Computed values

gaseous SiH2(tBu), name: (tert-butyl)dihydridosilicon; binary-encounter-Bethe (BEB) theory on G0W0 levels//ωB97X-D3(BJ) (remark: not checked against measurements); total EI cross section (70 eV) 16.3 Å²; total EI cross section (100 eV) 15.5 Å²; total EI cross section (200 eV) 11.9 Å²; total EI cross section (500 eV) 6.79 Å²; total EI cross section (1000 eV) 4.07 Å²
β-Si3N4(0001) with 6.0 NH2 and 6.0 NH per nm², etch step (*N)2SiF2 + HF(g) + NH3(g) → (*N)SiF3 + *NH + NH3(g) (HF breaking the Si-N back bond, with NH3 as the proton's relay; once the site has reacted with 1 HF; the site also has a dative bond to *NH2), 1.50 nm² cell; r²SCAN+rVV10; ZPVE correction to the activation barrier from the adsorbed state 0.02 eV; ZPE(TS) − ZPE(separated reactants) 0.19 eV; zero-point energy correction to the co-adsorption energy of the reactant pair before reaction 0.16 eV; ZPE(separated products) − ZPE(separated reactants) 0.15 eV
gallium arsenide, Co at the Ga position (Co_Ga), charge -1, spin 3/2, about Td symmetry, nucleus: Co with 4 As at 2.42 Å, part of the defect and with the most spin; HSE06 (remark: transition-metal guests' couplings missed their lab check; the orbital term is left out, and may be large); ⁵⁹Co Fermi contact coupling constant -79.1 MHz; ⁵⁹Co dipolar hyperfine term A_dip (A∥ = A_iso + 2A_dip) 0.00 MHz
rhombohedral lanthanum aluminate (R-3c, no. 167), Si-N pair (Si_Al–N_O), charge 0, C1 symmetry, local vibrational mode: the only one, mainly a stretch of Si-N; r2SCAN (remark: its lab check passed, but had no case like this); change in harmonic wavenumber when the defect's silicon-28 atom is replaced by silicon-30 -2.0 cm-1; change in harmonic vibrational frequency on ¹⁵N labelling of the ¹⁴N atom of the defect -21.1 cm-1